gas-phase reaction ScBr3 + CH3CH2OH → Sc(CH3CH2O)Br2 + HBr
functional: ωB97X-D3(BJ)
bond length r(Sc–Br) (reactant 1, reacting bond): 2.41 angstrom
Mayer's bond order for the reacting scandium-bromine bond in the first-listed reactant: 1.12
Hirshfeld charge of Sc in the first reactant: 0.59 e
reacting H-O bond distance in reactant 2: 0.96 angstrom
Mayer bond order in reactant 2 of the H–O bond involved in the reaction: 0.98